Relaxed structures from a DFT study of interstitial O near the interface of SiO2 on the polar faces of 4H-SiC

They can include metastable forms and reference structures, such as a clean host or a free molecule. Learned potentials proposed many of the starting structures, and made any amorphous part.

A periodic cell (C91H8O64Si120), relaxed in HSE06:
283
Lattice="11.0972 0 0 -0.4268 11.089 0 -0.8096 0.6209 25.9901" pbc="T T T"
C 4.047 4.632 0.528
C 3.16 7.634 0.645
C 7.943 1.055 0.745
C 4.895 1.647 0.714
C 0.96 5.303 0.74
C 6.139 6.865 0.722
C 8.25 9.039 0.707
C 10.836 0.122 0.778
C 1.869 2.389 0.792
C 10 3.054 0.801
C 7.016 3.894 0.795
C 9.175 6.073 0.809
C 0.17 8.293 0.818
C 5.292 9.828 0.791
C 2.298 10.563 0.784
Si 2.741 5.858 1.185
Si 3.601 2.909 1.282
Si 5.723 5.133 1.313
Si 4.865 8.094 1.347
Si 7.02 10.334 1.284
Si 1.441 0.667 1.402
Si 6.578 2.182 1.374
Si 0.59 3.584 1.406
Si 8.725 4.324 1.398
Si -0.237 6.588 1.447
Si 7.841 7.327 1.354
Si 1.881 8.822 1.362
Si 9.965 9.505 1.382
Si 4.014 11.044 1.39
Si 9.617 1.37 1.51
C 2.742 5.847 3.135
C 3.606 2.906 3.193
C 5.718 5.114 3.209
C 7.868 7.322 3.237
C 4.869 8.078 3.228
C 1.896 8.808 3.246
C 7.024 10.318 3.2
C 1.457 0.671 3.277
C 9.592 1.392 3.343
C 6.584 2.156 3.254
C 0.607 3.613 3.28
C 8.727 4.361 3.269
C -0.229 6.574 3.298
C 9.989 9.525 3.264
C 4.024 11.036 3.262
Si 2.329 4.133 3.838
Si 4.44 6.345 3.832
Si 6.585 8.575 3.84
Si 6.162 0.431 3.872
Si 3.174 1.181 3.872
Si 0.2 1.899 3.932
Si 8.29 2.637 3.898
Si 5.3 3.391 3.858
Si 10.435 4.848 3.9
Si 7.43 5.598 3.859
Si 1.489 7.075 3.859
Si 9.574 7.808 3.891
Si 3.597 9.308 3.878
Si 0.608 10.028 3.888
Si 8.717 10.754 3.905
C 2.338 4.129 5.743
C 7.438 5.598 5.748
C 4.449 6.345 5.732
C 6.587 8.567 5.737
C 6.166 0.418 5.76
C 3.179 1.175 5.769
C 0.196 1.9 5.802
C 8.293 2.635 5.776
C 5.308 3.383 5.752
C 10.438 4.852 5.775
C 1.49 7.075 5.751
C 9.581 7.809 5.772
C 3.603 9.305 5.767
C 0.617 10.031 5.779
C 8.72 10.756 5.782
Si 1.477 0.67 6.407
Si 9.575 1.397 6.388
Si 6.582 2.139 6.38
Si 3.608 2.895 6.392
Si 0.636 3.631 6.385
Si 8.724 4.364 6.375
Si 5.726 5.114 6.362
Si 2.759 5.846 6.386
Si -0.219 6.58 6.372
Si 7.862 7.33 6.361
Si 4.882 8.068 6.372
Si 1.904 8.799 6.392
Si 10.007 9.533 6.4
Si 7.012 10.279 6.397
Si 4.033 11.028 6.394
C 5.727 5.113 8.242
C -0.21 6.584 8.245
C 7.865 7.335 8.234
C 1.48 0.672 8.293
C 9.578 1.392 8.257
C 6.582 2.128 8.259
C 3.614 2.888 8.286
C 0.646 3.63 8.26
C 8.732 4.359 8.25
C 2.76 5.843 8.28
C 4.889 8.066 8.263
C 1.908 8.799 8.279
C 10.012 9.537 8.282
C 7.016 10.281 8.285
C 4.036 11.023 8.286
Si 10.042 3.107 8.848
Si 6.994 3.859 8.833
Si 9.166 6.117 8.823
Si 7.876 0.919 8.914
Si 4.884 1.655 8.938
Si 1.911 2.403 8.925
Si 4.036 4.61 8.916
Si 1.055 5.348 8.911
Si 6.168 6.832 8.882
Si 3.191 7.567 8.912
Si 0.2 8.302 8.899
Si 8.299 9.047 8.9
Si 5.311 9.786 8.917
Si 2.333 10.525 8.913
Si -0.663 11.268 8.907
C 10.059 3.093 10.706
C 6.99 3.847 10.68
C 9.171 6.122 10.669
C 7.884 0.923 10.819
C 1.913 2.41 10.828
C 4.044 4.609 10.82
C 1.058 5.343 10.819
C 6.176 6.828 10.773
C 3.201 7.567 10.813
C 0.2 8.294 10.786
C 8.301 9.045 10.791
C 5.316 9.785 10.816
C 2.333 10.525 10.798
C -0.663 11.274 10.795
C 4.886 1.653 10.862
Si 8.739 4.355 11.086
Si 1.477 0.675 11.403
Si 9.593 1.426 11.448
Si 6.613 2.164 11.444
Si 5.78 5.092 11.379
Si 2.772 5.844 11.448
Si -0.25 6.561 11.396
Si 7.891 7.298 11.381
Si 4.914 8.056 11.445
Si 1.904 8.798 11.407
Si 10.02 9.542 11.389
Si 7.027 10.28 11.431
Si 3.607 2.901 11.497
Si 0.609 3.621 11.456
Si 4.03 11 11.469
C 8.751 4.338 12.808
C 1.484 0.675 13.259
C 5.829 5.078 13.256
C -0.273 6.531 13.297
C 7.913 7.266 13.275
C 1.893 8.793 13.277
C 10.027 9.555 13.256
C 7.031 10.279 13.316
C 9.591 1.453 13.42
C 6.632 2.176 13.372
C 0.573 3.623 13.409
C 2.795 5.857 13.351
C 4.941 8.046 13.371
C 4.033 10.981 13.386
C 3.591 2.919 13.458
Si 10.203 4.791 13.841
Si 7.649 5.434 13.782
Si 9.606 7.813 13.843
Si 8.365 2.881 13.866
Si 5.36 3.412 13.947
Si 4.569 6.295 13.904
Si 1.436 7.072 13.89
Si 6.677 8.525 13.943
Si 0.632 10.039 13.87
Si 8.739 10.776 13.916
Si 6.182 0.428 13.954
Si 3.17 1.142 13.954
Si 0.231 1.868 13.989
Si 2.256 4.196 14.038
Si 3.586 9.208 13.983
C 8.727 4.406 15.124
H 1.285 7.151 15.339
O 4.81 6.155 15.534
O 9.544 7.95 15.473
O 0.689 10.193 15.513
O 8.745 10.521 15.546
O 6.076 0.438 15.57
O 2.955 1.017 15.584
O 0.423 1.637 15.649
O 5.534 3.626 15.575
O 7 8.57 15.574
O 3.421 8.896 15.588
O 1.999 4.49 15.654
Si 8.492 9.014 16.113
Si 1.53 0.527 16.202
H 8.708 4.445 16.209
Si 5.202 4.907 16.502
Si 3.228 8.207 17.043
Si 6.222 0.772 17.129
H 10.371 1.697 17.141
Si 2.424 5.136 17.086
O 2.507 6.752 17.078
O 7.453 1.801 17.298
O 3.897 4.552 17.384
O 6.282 5.269 17.64
O 4.888 1.506 17.698
O 4.684 8.128 17.722
O 8.737 8.983 17.683
O 1.203 11.462 17.804
O 6.06 10.443 17.878
O 9.981 1.515 18.004
O 2.343 9.169 17.967
O 1.528 4.613 18.327
Si 8.584 2.191 18.383
O 8.751 3.811 18.464
O 8.928 6.514 18.644
Si 5.599 9.085 18.637
Si 1.589 10.265 18.849
Si 8.402 8.02 18.929
Si 4.538 2.234 19.105
O 6.809 8.135 19.118
O 2.969 2.591 19.24
Si 5.885 5.045 19.235
O 5.45 3.506 19.419
Si 8.712 5.111 19.431
O 0.265 9.604 19.459
Si 1.875 3.7 19.637
H 4.857 5.967 19.707
O 8.054 1.59 19.791
O 4.795 9.541 19.948
O 7.243 5.22 20.102
O 2.487 10.698 20.139
O 4.963 1.159 20.221
O 0.498 3.031 20.165
O 9.101 8.577 20.262
O 9.834 4.947 20.574
Si 4.039 10.78 20.633
Si -0.771 9.523 20.673
O 2.456 4.6 20.884
O 9.879 11.093 20.882
Si 8.393 1.439 21.349
Si -0.538 3.664 21.25
O 9.418 2.634 21.712
O 8.683 11.08 21.686
O 1.117 6.656 21.774
O -0.136 8.946 22.032
Si 1.679 5.193 22.181
O 4.479 10.718 22.187
O 7.058 1.337 22.253
O 0.398 4.212 22.47
Si 0.253 7.583 22.774
Si 5.523 11.577 23.09
O 10.011 6.769 23.222
O 2.533 5.419 23.532
O 5.083 1.414 24.038
O 8.828 4.464 24.134
O 1.181 7.897 24.063
O 6.242 10.642 24.167
O 9.713 2.015 24.32
O 4.178 3.685 24.282
O 5.05 6.006 24.331
O 3.941 8.224 24.295
O 6.671 8.232 24.322
O 2.531 1.649 24.443
O 2.363 10.143 24.36
O 8.745 10.327 24.404
O -0.019 11.246 24.351
Si 9.601 5.872 24.496
Si 3.683 5.153 24.639
Si 5.303 7.521 24.849
Si 2.445 8.588 24.791
Si 7.318 9.665 24.833
Si 3.996 2.216 24.851
Si 1.467 11.338 24.936
Si 9.616 11.622 24.904
Si 8.779 3.119 25.068
O -0.094 5.657 25.32
O 7.418 2.157 25.36
O 8.571 6.773 25.37
H 0.988 3.022 25.689
H 6.235 4.495 25.692
H -0.655 8.869 25.715
H 4.451 10.47 25.688

A periodic cell (C91H8O64Si120, charge -1, net moment 1 μB), relaxed in HSE06:
283
Lattice="11.0972 0 0 -0.4268 11.089 0 -0.8096 0.6209 25.9901" pbc="T T T"
C 4.045 4.637 0.518
C 3.155 7.631 0.643
C 7.95 1.054 0.746
C 4.915 1.64 0.674
C 0.957 5.304 0.737
C 6.14 6.866 0.718
C 8.253 9.037 0.713
C 10.838 0.119 0.787
C 1.873 2.386 0.782
C 10.001 3.056 0.809
C 7.019 3.894 0.794
C 9.172 6.072 0.819
C 0.169 8.294 0.821
C 5.293 9.824 0.794
C 2.303 10.565 0.782
Si 2.74 5.857 1.182
Si 3.613 2.904 1.253
Si 5.722 5.133 1.304
Si 4.863 8.091 1.343
Si 7.021 10.332 1.283
Si 1.446 0.666 1.399
Si 6.582 2.18 1.365
Si 0.593 3.584 1.401
Si 8.725 4.324 1.403
Si -0.238 6.589 1.449
Si 7.84 7.327 1.357
Si 1.883 8.822 1.359
Si 9.966 9.504 1.386
Si 4.02 11.047 1.377
Si 9.621 1.37 1.513
C 2.743 5.845 3.135
C 6.585 2.154 3.25
C 3.611 2.902 3.178
C 5.719 5.114 3.205
C 7.868 7.322 3.241
C 4.869 8.076 3.227
C 1.897 8.807 3.245
C 7.026 10.317 3.202
C 1.46 0.671 3.276
C 9.594 1.391 3.346
C 0.611 3.612 3.277
C 8.727 4.36 3.275
C -0.228 6.574 3.301
C 9.99 9.523 3.269
C 4.027 11.038 3.255
Si 2.334 4.129 3.832
Si 4.441 6.344 3.83
Si 6.585 8.575 3.841
Si 6.163 0.431 3.871
Si 3.177 1.181 3.867
Si 0.203 1.898 3.932
Si 8.29 2.635 3.9
Si 5.301 3.39 3.853
Si 10.438 4.846 3.901
Si 7.43 5.597 3.861
Si 1.491 7.074 3.86
Si 9.574 7.806 3.895
Si 3.599 9.309 3.874
Si 0.61 10.028 3.889
Si 8.718 10.752 3.907
C 5.309 3.381 5.75
C 2.341 4.126 5.74
C 4.451 6.344 5.732
C 6.588 8.567 5.738
C 6.167 0.418 5.76
C 3.181 1.174 5.766
C 0.198 1.898 5.803
C 8.293 2.632 5.777
C 10.44 4.849 5.777
C 7.439 5.596 5.75
C 1.492 7.073 5.752
C 9.583 7.808 5.774
C 3.605 9.305 5.765
C 0.619 10.03 5.78
C 8.721 10.755 5.785
Si 1.48 0.669 6.41
Si 9.576 1.396 6.392
Si 6.583 2.138 6.384
Si 3.61 2.893 6.394
Si 0.639 3.629 6.388
Si 8.725 4.361 6.378
Si 5.727 5.111 6.365
Si 2.761 5.844 6.388
Si -0.217 6.578 6.375
Si 7.863 7.328 6.365
Si 4.883 8.068 6.374
Si 1.906 8.798 6.394
Si 10.008 9.532 6.404
Si 7.013 10.278 6.4
Si 4.035 11.027 6.396
C 5.728 5.11 8.243
C -0.207 6.581 8.247
C 7.866 7.332 8.236
C 1.482 0.671 8.295
C 9.579 1.391 8.26
C 6.582 2.126 8.262
C 3.615 2.885 8.288
C 0.648 3.628 8.262
C 8.734 4.357 8.252
C 2.762 5.84 8.281
C 4.891 8.064 8.264
C 1.91 8.797 8.279
C 10.014 9.535 8.283
C 7.017 10.281 8.287
C 4.037 11.023 8.287
Si 6.996 3.857 8.839
Si 9.168 6.115 8.827
Si 7.877 0.918 8.921
Si 4.885 1.653 8.947
Si 1.913 2.401 8.933
Si 10.045 3.105 8.855
Si 4.037 4.606 8.924
Si 1.057 5.345 8.918
Si 6.17 6.829 8.886
Si 3.193 7.565 8.916
Si 0.202 8.3 8.903
Si 8.299 9.046 8.905
Si 5.312 9.786 8.923
Si 2.336 10.524 8.919
Si -0.661 11.266 8.913
C 10.062 3.091 10.712
C 6.993 3.845 10.684
C 9.173 6.118 10.671
C 7.885 0.923 10.825
C 1.914 2.408 10.834
C 4.045 4.604 10.826
C 1.06 5.338 10.823
C 6.178 6.824 10.772
C 3.203 7.564 10.811
C 0.202 8.292 10.786
C 8.3 9.043 10.792
C 5.316 9.785 10.819
C 2.337 10.524 10.8
C -0.662 11.272 10.797
C 4.886 1.653 10.87
Si 8.742 4.352 11.095
Si 1.48 0.672 11.413
Si 5.78 5.089 11.388
Si -0.247 6.559 11.403
Si 7.891 7.295 11.385
Si 4.917 8.054 11.449
Si 1.908 8.796 11.412
Si 10.02 9.538 11.393
Si 7.026 10.28 11.441
Si 9.595 1.423 11.46
Si 6.613 2.163 11.457
Si 3.604 2.898 11.519
Si 0.612 3.618 11.472
Si 2.775 5.843 11.457
Si 4.031 11.001 11.485
C 8.753 4.334 12.816
C 1.485 0.669 13.261
C 5.829 5.073 13.26
C -0.268 6.528 13.3
C 7.915 7.261 13.272
C 1.899 8.792 13.274
C 10.027 9.549 13.252
C 7.03 10.28 13.322
C 9.594 1.448 13.426
C 6.63 2.177 13.381
C 0.574 3.618 13.425
C 2.8 5.86 13.353
C 4.947 8.045 13.363
C 4.034 10.983 13.398
C 3.584 2.915 13.483
Si 7.648 5.431 13.789
Si 9.608 7.809 13.843
Si 8.367 2.877 13.875
Si 10.206 4.788 13.851
Si 4.574 6.298 13.913
Si 1.442 7.076 13.899
Si 6.68 8.523 13.948
Si 0.633 10.033 13.873
Si 8.742 10.768 13.924
Si 6.181 0.43 13.977
Si 3.158 1.129 13.994
Si 0.239 1.853 14.011
Si 5.355 3.411 13.966
Si 3.593 9.206 13.995
Si 2.252 4.209 14.064
C 8.727 4.403 15.132
H 1.294 7.165 15.346
O 4.831 6.159 15.532
O 9.543 7.934 15.467
O 0.674 10.16 15.503
O 8.747 10.505 15.547
O 6.085 0.463 15.589
O 2.927 0.976 15.612
O 5.516 3.631 15.589
O 7.007 8.56 15.57
O 3.458 8.885 15.578
O 0.427 1.604 15.653
O 1.983 4.564 15.663
Si 8.498 8.998 16.125
H 8.708 4.443 16.217
Si 1.507 0.464 16.271
Si 5.187 4.915 16.521
H 10.383 1.784 17.079
Si 2.405 5.234 17.102
O 2.501 6.846 17.104
Si 3.246 8.312 17.101
Si 6.204 0.773 17.166
O 7.423 1.814 17.355
O 3.865 4.605 17.386
O 4.862 1.502 17.718
O 6.266 5.234 17.669
O 4.733 8.108 17.717
O 8.751 8.959 17.682
O 1.077 11.378 17.845
O 9.992 1.6 17.939
O 6.063 10.441 17.888
O 2.539 9.427 17.958
O 1.5 4.688 18.325
Si 8.592 2.191 18.407
O 8.698 3.815 18.552
Si 5.614 9.076 18.657
O 8.929 6.52 18.775
O 0.591 8.652 18.935
Si 8.449 8.058 18.984
Si 1.334 10.136 18.995
Si 4.473 2.202 19.13
O 6.846 8.157 19.144
O 2.923 2.647 19.228
Si 5.833 5.006 19.258
O 5.417 3.46 19.449
Si 8.651 5.112 19.525
Si 1.844 3.766 19.628
H 4.784 5.921 19.698
O 8.179 1.477 19.801
O 4.832 9.525 19.976
O -0.033 10.608 19.952
O 4.815 1.108 20.248
O 0.47 3.099 20.158
O 7.163 5.223 20.153
O 9.136 8.703 20.266
O 2.415 10.493 20.253
Si 3.952 10.692 20.65
O 9.715 4.896 20.714
O 2.411 4.679 20.878
Si 10.063 9.858 20.923
Si 8.599 1.214 21.332
Si -0.553 3.636 21.299
O 9.028 10.958 21.546
O 9.52 2.489 21.756
O 1.04 6.726 21.789
O -0.272 9.075 22.145
O 7.23 1.093 22.217
Si 1.631 5.269 22.174
O 4.49 10.666 22.199
O 0.394 4.238 22.495
Si 0.175 7.679 22.766
Si 5.563 11.534 23.043
O 9.964 6.811 23.236
O 2.521 5.495 23.515
O 5.153 1.518 23.891
O 8.819 4.473 24.14
O 1.131 7.933 24.069
O 4.12 3.703 24.259
O 5.059 6 24.334
O 3.92 8.195 24.297
O 6.662 8.246 24.317
O 6.165 10.654 24.255
O 2.573 1.617 24.417
O 9.742 2.037 24.352
O 2.378 10.137 24.37
O 8.704 10.374 24.392
O -0.018 11.248 24.367
Si 9.588 5.888 24.49
Si 3.663 5.178 24.614
Si 4.04 2.209 24.783
Si 5.3 7.521 24.84
Si 2.423 8.577 24.779
Si 7.293 9.684 24.84
Si 1.479 11.333 24.928
Si 9.616 11.633 24.912
Si 8.782 3.13 25.072
O -0.108 5.664 25.32
O 7.427 2.157 25.363
O 8.552 6.771 25.382
H 0.984 3.015 25.679
H 6.239 4.501 25.69
H -0.656 8.869 25.717
H 4.456 10.46 25.691

A periodic cell (C91H8O64Si120, charge -2), relaxed in HSE06:
283
Lattice="11.0972 0 0 -0.4268 11.089 0 -0.8096 0.6209 25.9901" pbc="T T T"
C 4.086 4.646 0.493
C 3.195 7.634 0.625
C 7.991 1.067 0.74
C 4.961 1.645 0.657
C 1.001 5.311 0.737
C 6.186 6.877 0.708
C 8.317 9.03 0.749
C 10.88 0.119 0.79
C 1.909 2.394 0.776
C 10.043 3.062 0.803
C 7.057 3.902 0.787
C 9.216 6.074 0.808
C 0.213 8.3 0.818
C 5.331 9.829 0.799
C 2.338 10.584 0.78
Si 3.654 2.909 1.232
Si 2.782 5.867 1.169
Si 5.759 5.143 1.29
Si 4.898 8.097 1.333
Si 1.928 8.834 1.343
Si 7.062 10.338 1.267
Si 1.485 0.675 1.399
Si 6.62 2.187 1.359
Si 0.632 3.592 1.397
Si 8.763 4.328 1.394
Si -0.197 6.595 1.442
Si 7.883 7.325 1.362
Si 10.016 9.507 1.402
Si 4.057 11.056 1.371
Si 9.661 1.375 1.506
C 2.773 5.854 3.124
C 6.614 2.164 3.242
C 3.641 2.911 3.161
C 5.747 5.123 3.192
C 7.897 7.326 3.24
C 4.899 8.083 3.217
C 1.928 8.818 3.234
C 7.056 10.326 3.192
C 4.057 11.049 3.248
C 1.488 0.682 3.274
C 9.622 1.399 3.338
C 0.639 3.62 3.27
C 8.755 4.368 3.265
C -0.201 6.583 3.292
C 10.025 9.532 3.275
Si 5.329 3.4 3.842
Si 2.362 4.138 3.82
Si 4.468 6.353 3.822
Si 1.519 7.084 3.848
Si 6.612 8.584 3.833
Si 6.192 0.44 3.863
Si 3.206 1.192 3.86
Si 0.229 1.907 3.926
Si 8.317 2.644 3.891
Si 10.463 4.856 3.893
Si 7.455 5.604 3.855
Si 9.601 7.814 3.892
Si 3.628 9.319 3.866
Si 0.642 10.038 3.886
Si 8.745 10.761 3.903
C 5.328 3.393 5.737
C 2.359 4.136 5.726
C 7.455 5.607 5.741
C 4.47 6.356 5.721
C 1.509 7.085 5.739
C 6.606 8.579 5.729
C 6.186 0.429 5.751
C 3.201 1.185 5.757
C 0.214 1.909 5.794
C 8.311 2.644 5.766
C 10.455 4.861 5.765
C 9.598 7.819 5.767
C 3.624 9.316 5.755
C 0.637 10.041 5.772
C 8.737 10.766 5.777
Si 1.496 0.68 6.401
Si 9.59 1.407 6.385
Si 6.599 2.149 6.377
Si 3.629 2.905 6.383
Si 0.653 3.642 6.375
Si 8.739 4.373 6.371
Si 5.743 5.123 6.358
Si 2.777 5.855 6.374
Si -0.202 6.591 6.365
Si 7.877 7.34 6.361
Si 4.901 8.08 6.369
Si 1.922 8.81 6.384
Si 10.023 9.543 6.397
Si 7.029 10.289 6.397
Si 4.054 11.038 6.389
C 9.582 1.403 8.248
C 0.651 3.644 8.243
C 8.737 4.37 8.239
C 5.737 5.125 8.233
C -0.204 6.597 8.231
C 7.871 7.348 8.228
C 1.489 0.684 8.28
C 6.59 2.139 8.252
C 3.627 2.9 8.272
C 2.769 5.853 8.259
C 4.899 8.078 8.256
C 1.915 8.811 8.263
C 10.017 9.549 8.272
C 7.022 10.293 8.28
C 4.048 11.034 8.277
Si 10.044 3.118 8.843
Si 6.997 3.869 8.837
Si 9.17 6.129 8.82
Si 7.879 0.929 8.92
Si 4.892 1.664 8.94
Si 1.92 2.42 8.907
Si 4.044 4.625 8.91
Si 1.061 5.364 8.898
Si 6.175 6.844 8.89
Si 3.196 7.577 8.899
Si 0.204 8.316 8.892
Si 8.301 9.06 8.908
Si 5.32 9.798 8.929
Si 2.346 10.537 8.905
Si -0.659 11.279 8.902
C 10.049 3.103 10.694
C 6.981 3.856 10.681
C 9.163 6.133 10.656
C 7.875 0.931 10.818
C 1.914 2.436 10.792
C 4.045 4.628 10.805
C 1.053 5.364 10.791
C 6.172 6.841 10.774
C 3.192 7.578 10.779
C 0.193 8.311 10.77
C 8.293 9.06 10.792
C 5.316 9.796 10.825
C 2.339 10.54 10.779
C -0.668 11.287 10.78
C 4.883 1.664 10.861
Si 8.731 4.368 11.088
Si 1.481 0.7 11.364
Si 0.603 3.645 11.422
Si 5.777 5.109 11.394
Si 2.766 5.863 11.437
Si -0.261 6.578 11.388
Si 7.887 7.313 11.403
Si 1.904 8.809 11.387
Si 10.008 9.553 11.391
Si 9.579 1.43 11.454
Si 6.608 2.17 11.466
Si 3.604 2.923 11.483
Si 4.893 8.063 11.455
Si 7.024 10.293 11.479
Si 4.032 11.009 11.489
C 8.727 4.348 12.807
C 1.484 0.718 13.195
C 1.882 8.811 13.242
C 10.017 9.565 13.249
C 0.555 3.654 13.34
C 5.818 5.093 13.27
C 2.777 5.875 13.329
C -0.296 6.551 13.275
C 7.904 7.281 13.275
C 4.885 8.048 13.337
C 9.568 1.446 13.41
C 6.615 2.18 13.397
C 3.58 2.95 13.423
C 7.024 10.292 13.36
C 4.022 10.994 13.411
Si 10.19 4.809 13.817
Si 7.64 5.464 13.795
Si 0.635 10.079 13.788
Si 3.163 1.181 13.929
Si 0.207 1.909 13.909
Si 8.357 2.889 13.871
Si 4.552 6.314 13.926
Si 1.412 7.094 13.858
Si 9.574 7.832 13.869
Si 6.175 0.422 14.032
Si 5.345 3.426 13.958
Si 2.227 4.218 13.999
Si 6.618 8.513 14.031
Si 3.561 9.208 14.013
Si 8.735 10.746 13.985
C 8.731 4.416 15.12
H 1.255 7.182 15.3
O 0.751 10.315 15.394
O 0.406 1.768 15.539
O 9.63 7.92 15.491
O 2.937 1.15 15.559
O 5.473 3.603 15.59
O 1.928 4.514 15.602
O 4.731 6.102 15.553
O 6.683 8.457 15.568
O 3.302 8.923 15.614
O 8.883 10.486 15.604
O 6.039 0.47 15.65
Si 1.477 0.673 16.094
H 8.732 4.452 16.206
Si 5.114 4.865 16.541
Si 9.256 9.153 16.485
Si 2.327 5.167 17.04
O 2.368 6.773 17.038
Si 3.028 8.264 17.089
Si 6.122 0.684 17.25
O 3.773 4.548 17.38
O -0.517 9.349 17.386
O 7.374 1.698 17.467
O 8.211 8.784 17.622
O 1.399 0.429 17.674
O 4.783 1.393 17.835
O 6.157 5.087 17.751
O 4.445 8.146 17.822
O 2.012 9.16 17.979
O 5.904 10.384 18.032
O 9.885 1.479 18.063
Si 0.657 10.005 18.234
O 1.408 4.653 18.268
H -0.399 1.8 18.458
Si 8.495 2.151 18.519
O 8.671 3.772 18.59
Si 5.338 9.069 18.807
O 8.664 6.489 18.856
Si 8.112 8.016 19.009
O 2.803 2.591 19.177
Si 4.324 2.02 19.263
Si 5.706 4.823 19.333
O 6.547 8.139 19.389
O 5.279 3.29 19.574
Si 1.808 3.767 19.576
Si 8.52 5.057 19.58
O 0.126 10.137 19.747
H 4.678 5.766 19.759
O 8.036 1.569 19.964
O 4.388 9.492 19.999
O 0.409 3.137 20.102
O 7.044 5.028 20.233
O 9.007 8.716 20.154
O 4.433 0.959 20.431
O 9.647 4.916 20.734
O 2.405 4.685 20.804
Si 10.065 9.745 20.797
Si 3.812 10.54 21.114
Si -0.545 3.701 21.294
O 9.233 11.033 21.329
Si 8.706 1.245 21.388
O 2.431 10.218 21.695
O 9.633 2.506 21.794
O 1.103 6.757 21.752
Si 1.69 5.298 22.127
O -0.372 9.006 22.072
O 5.093 10.547 22.186
O 7.529 1.145 22.488
O 0.438 4.293 22.454
Si 0.229 7.698 22.736
O 10.044 6.792 23.228
Si 5.793 11.557 23.167
O 2.6 5.493 23.46
O 5.181 1.494 23.839
O 1.167 8.004 24.033
O 8.881 4.471 24.131
O 4.205 3.712 24.247
O 5.127 6.015 24.322
O 3.963 8.185 24.279
O 6.699 8.301 24.308
O 2.61 1.659 24.418
O 9.793 2.029 24.372
O 8.79 10.342 24.388
O 0.042 11.244 24.361
Si 9.643 5.891 24.484
O 2.503 10.18 24.471
O 6.284 10.774 24.497
Si 3.728 5.187 24.584
Si 4.099 2.211 24.755
Si 5.349 7.543 24.827
Si 2.478 8.606 24.752
Si 7.379 9.687 24.896
Si 1.539 11.359 24.917
Si 9.679 11.621 24.916
Si 8.827 3.132 25.067
O -0.055 5.676 25.318
O 7.451 2.196 25.36
O 8.592 6.772 25.366
H 1.014 3.017 25.673
H 6.276 4.505 25.684
H -0.622 8.882 25.715
H 4.48 10.466 25.699
